| crystal | space group | theory | remark | result |
|---|---|---|---|---|
| Cu<sub>2</sub>AlGa<sub>3</sub>O<sub>8</sub> | R-3m | r²SCAN | doubtful: the cells may differ in a second way, such as a distortion that only some of them made, so their differences needn't come from the stated change | density of states N(E) averaged over approximately E<sub>F</sub> ± 0.4 eV 0.260 states/eV per atom; Γ-point frequency of the computational cell's topmost phonon branch 708.9 1/cm; excess enthalpy over a mechanical mixture of Fd-3m CuAl<sub>2</sub>O<sub>4</sub> and Fd-3m CuGa<sub>2</sub>O<sub>4</sub> -8.363 meV per atom |
| YZrAs<sub>2</sub> | C2/m | HSE12 | - | density of states N(E) averaged over approximately E<sub>F</sub> ± 0.4 eV 0.329 states/eV per atom |